Computed values

| crystal | case | method | remark | result |
|---|---|---|---|---|
| HfO2:(Y,F) in the polar Pca2₁ phase, 12.5% cation-site Y and 6.25% anion-site F | stress-free, one quasi-random Hf28Y4O60F4 cell | r²SCAN+rVV10 | - | volume per cation site 33.96 Å³; mean displacement of the anions along the polar axis from the cubic fluorite positions 0.280 Å |
| gallium and tantalum co-doped HfO2, antipolar orthorhombic phase (Pbca), at 12.5% and 12.5% of cation sites, respectively | stress-free, one quasi-random Hf24Ga4Ta4O64 cell | r²SCAN+rVV10 | - | volume per cation site 32.01 Å³ |
| layered hexagonal (held flat) AlN with Zn on 8.33% of the cation sites and Si on 8.33% of the cation sites | clamped to the wurtzite phase's (0001) plane at 0% biaxial strain, one quasi-random Al40Zn4Si4N48 cell | r²SCAN+rVV10 | - | volume per cation site 18.60 Å³; lattice constant ratio (c/a) 1.441; σin-plane, mean (+ tensile, − compressive) -32.0 GPa |
| layered hexagonal (held flat) AlN with Sc on 16.7% of the cation sites | clamped to the wurtzite phase's (0001) plane at -3% biaxial strain, one quasi-random Al40Sc8N48 cell | r²SCAN+rVV10 | - | volume per cation site 19.05 Å³; lattice constant ratio (c/a) 1.499; σin-plane, mean (+ tensile, − compressive) -54.5 GPa |
| wurtzite AlN alloyed with In at 8.33% of cation sites, with In filling contiguous (0001) planes in turn | stress-free, Al44In4N48 cell, uniform polarization reversal through the layered hexagonal structure | r²SCAN+rVV10 | - | volume per cation at the transition state 20.28 Å³; transition-state c/a ratio 1.272; calculated band gap (at the transition state) 3.28 eV |
| La-substituted wurtzite Al0.75Sc0.25N (4.17% cation-site substitution) | stress-free, one quasi-random Al34Sc12La2N48 cell, uniform polarization reversal through the layered hexagonal structure | r²SCAN+rVV10 | - | volume per cation at the transition state 22.18 Å³; transition-state c/a ratio 1.269; calculated band gap (at the transition state) 2.07 eV |
| charge-compensated Fe-doped HfO2, space group Pbcn (No. 60), 12.5% cation-site doping, 3.12% of O sites vacant | stress-free, one quasi-random Hf28Fe4O62 cell | r²SCAN+rVV10 | - | volume per cation site 35.62 Å³; net spin magnetization per simulation cell (FM initial moments) 20 μB |
| barium-doped HfO2, antipolar orthorhombic phase (Pbca), 3.12% of cation sites doped, 1.56% of oxygen sites vacant as compensation | stress-free, one quasi-random Hf31BaO63 cell | r²SCAN+rVV10 | - | volume per cation site 33.28 Å³ |
| tetragonal (P42/nmc) Hf0.5Zr0.5O2 co-doped with 6.25 at.% Al and 6.25 at.% Ta (cation basis) | clamped to the polar phase's (001) plane at -2% biaxial strain, in its own lowest orientation, one quasi-random Hf14Zr14Al2Ta2O64 cell | r²SCAN+rVV10 | the tetragonal cell is distorted, and is tetragonal only on average | volume per cation site 33.13 Å³; σin-plane, mean (+ tensile, − compressive) -3.7 GPa |
| monoclinic P21/c Hf0.5Zr0.5O2 with 6.25% cation-site Gd doping and 1.56% of O sites vacant for charge compensation | clamped to the polar phase's (001) plane at -1% biaxial strain, in its own lowest orientation, one quasi-random Hf15Zr15Gd2O63 cell | r²SCAN+rVV10 | - | volume per cation site 34.55 Å³; σin-plane, mean (+ tensile, − compressive) -5.5 GPa |
| polar orthorhombic (Pca21) HfO2 with Cd on 6.25% of the cation sites and compensating vacancies on 3.12% of the O sites | stress-free, one quasi-random Hf30Cd2O62 cell | r²SCAN+rVV10 | - | volume per cation site 33.35 Å³; mean displacement of the anions along the polar axis from the cubic fluorite positions 0.275 Å |
| antipolar orthorhombic (Pbca) ZrO2 with Mg on 3.12% of the cation sites and compensating vacancies on 1.56% of the O sites | stress-free, one quasi-random Zr31MgO63 cell | r²SCAN+rVV10 | - | volume per cation site 33.65 Å³ |
| polar Pca2₁ phase of ZrO2 with 3.12 cat.% Sr and compensating vacancies on 1.56% of O sites | clamped to the polar phase's (001) plane at -1% biaxial strain, in its own lowest orientation, one quasi-random Zr31SrO63 cell | r²SCAN+rVV10 | - | volume per cation site 33.70 Å³; σin-plane, mean (+ tensile, − compressive) -4.5 GPa |
| gallium-doped Hf0.5Zr0.5O2, antipolar orthorhombic phase (Pbca), 6.25% of cation sites doped, 1.56% of oxygen sites vacant as compensation | clamped to the polar phase's (111) plane at 0% biaxial strain, in its own lowest orientation, one quasi-random Hf15Zr15Ga2O63 cell | r²SCAN+rVV10 | - | volume per cation site 33.09 Å³; σin-plane, mean (+ tensile, − compressive) 0.2 GPa |
| layered hexagonal (held flat) ZnO with Be on 33.3% of the cation sites | stress-free, one quasi-random Zn32Be16O48 cell | r²SCAN+rVV10 | - | volume per cation site 20.10 Å³; lattice constant ratio (c/a) 1.488 |
| Sc-substituted wurtzite AlN (16.7% cation-site substitution) | stress-free, one quasi-random Al40Sc8N48 cell, lowest unconstrained path found for polarization reversal in 48 formula units | r²SCAN+rVV10 | - | volume per cation at the transition state 22.20 Å³; transition-state c/a ratio 1.572; calculated band gap (at the transition state) 3.88 eV |
| wurtzite GaN with Sc on 37.5% of the cation sites | stress-free, one quasi-random Ga30Sc18N48 cell | r²SCAN+rVV10 | - | volume per cation site 24.70 Å³; lattice constant ratio (c/a) 1.566; average internal structural parameter u 0.3877 |
| w-AlN with 6.25% Zr and 2.08% compensating vacancies on the cation sublattice | (0001) film at -3% biaxial strain, one quasi-random Al44Zr3N48 cell | r²SCAN+rVV10 | - | volume per cation site 20.44 Å³; lattice constant ratio (c/a) 1.656; average internal structural parameter u 0.3771; σin-plane, mean (+ tensile, − compressive) -14.4 GPa |
| monoclinic P21/c HfO2 with 6.25% cation-site Sc doping and 1.56% of O sites vacant for charge compensation | clamped to the polar phase's (111) plane at 0% biaxial strain, in its own lowest orientation, one quasi-random Hf30Sc2O63 cell | r²SCAN+rVV10 | the monoclinic phase is strongly distorted | volume per cation site 34.86 Å³; σin-plane, mean (+ tensile, − compressive) 3.1 GPa |
| wurtzite GaN with 16.7% Zn and 16.7% Sn on the cation sublattice | stress-free, one quasi-random Ga32Zn8Sn8N48 cell | r²SCAN+rVV10 | - | volume per cation site 23.99 Å³; lattice constant ratio (c/a) 1.625; average internal structural parameter u 0.3772 |
| polar orthorhombic HfO2 (space group Pca2_1) with 12.5% of the cations replaced by Ga and 12.5% by Nb | stress-free, one quasi-random Hf24Ga4Nb4O64 cell | r²SCAN+rVV10 | - | volume per cation site 32.67 Å³; mean displacement of the anions along the polar axis from the cubic fluorite positions 0.235 Å |
| wurtzite GaN with 25% Mg and 25% Si on the cation sublattice | stress-free, one quasi-random Ga24Mg12Si12N48 cell | r²SCAN+rVV10 | - | volume per cation site 22.00 Å³; lattice constant ratio (c/a) 1.610; average internal structural parameter u 0.3792 |
| Zn/O co-substituted wurtzite AlN (2.08% of cation sites Zn, 2.08% of anion sites O) | stress-free, one quasi-random Al47ZnN47O cell, lowest unconstrained path found for polarization reversal in 48 formula units | r²SCAN+rVV10 | - | volume per cation at the transition state 21.22 Å³; transition-state c/a ratio 1.621; calculated band gap (at the transition state) 4.11 eV |
| ZB AlN containing 16.7% calcium and 16.7% zirconium (cation basis) | stress-free, one quasi-random Al32Ca8Zr8N48 cell | r²SCAN+rVV10 | - | volume per cation site 24.41 Å³ |